DFT results

r2SCAN+SOC run on AlGaSbBi (space group I2_12_12_1) finished: mixing energy relative to Ga2SbBi and Al2SbBi in the P-4m2 structure = 4.911 meV atom⁻¹